Calculations on Cu2GeLa2SiZn4 (space group Pmm2) (1 + 1 superlattice) with r2SCAN meta-GGA yield a theoretical density of 6.912 g/cm^3, a mean NN distance of 2.629 Å, an a-axis lattice constant of 4.204 Å, a length of lattice vector b of 4.231 Å, a c of 10.36 Å and an average distance from Si to its 5 nearest neighbors of 2.468 Å.

Calculations on CoCrCuIn (space group P4/nmm) (1 + 1 superlattice) with WC yield an electronic DOS in a window of about ±0.4 eV centered on the Fermi energy of 0.907 states/eV per atom, a spin polarisation near the Fermi level of 47.07 %, a highest spin moment of any atom of 2.341 Bohr magnetons, an E_MCA (positive: easy axis, negative: easy plane) of 0.081 meV atom⁻¹, a magneto-crystalline anisotropy energy (MAE) per volume (positive values favour an easy axis) of 0.960 MJ/m³ and an orbital magnetic moment μL of the most magnetic species of -0.018 Bohr magnetons.

With DFT-LDA, we obtain for ordered Mo3Mg0.5Cd0.5 (space group Pm-3) (1 + 1 superlattice) (remark: doubtful: the average over energy may be far from the value at the Fermi level itself, and can even change the other way) an electronic DOS in a window of about ±0.4 eV centered on the Fermi energy of 0.622 states/eV per atom.

With r2SCAN+D3(BJ), we obtain for a 2D slab of GaNi3Te2 (two layers, turned 180°, Te over Ga) an electronic DOS in a window of about ±0.2 eV centered on the Fermi energy of 0.588 states/eV per atom and a bilayer E_bind per unit area of 0.534 J/m2.